Simulation summary

DFT (r2SCAN) predicts that the Mössbauer signal from 99Ru nuclei in TaFeRu$_2$ (P4/mmm) has a Ru isomer shift relative to Ru metal of -0.13 mm/s, a Mössbauer quadrupole coupling of ruthenium of -0.23 mm/s, a V$_{zz}$(Ru) of -3.01 ×10²¹ V/m² and a Ru-site field-gradient asymmetry parameter of 0.00.
DFT (r2SCAN) gives the Mössbauer signal from 99Ru nuclei in Sc$_5$RuGa$_4$ (P4/mmm) a Ru isomer shift relative to Ru metal of -0.09 mm/s, a Mössbauer quadrupole coupling of ruthenium of 0.28 mm/s, a V$_{zz}$(Ru) of 3.64 ×10²¹ V/m² and a Ru-site field-gradient asymmetry parameter of 0.00.
DFT (r2SCAN) predicts that the Mössbauer signal from 99Ru nuclei in Nb$_4$RuPt$_3$ (Pmmm) has a Ru isomer shift relative to Ru metal of -0.10 mm/s, a Mössbauer quadrupole coupling of ruthenium of 0.07 mm/s, a V$_{zz}$(Ru) of 0.84 ×10²¹ V/m² and a Ru-site field-gradient asymmetry parameter of 0.54.
r2SCAN+rVV10 predicts that the 99Ru Mössbauer parameters of Zr₆RuCl₁₅ (Im-3m, no. 229) has a Ru isomer shift relative to Ru metal of 0.83 mm/s and a Mössbauer quadrupole coupling of ruthenium of 0.00 mm/s.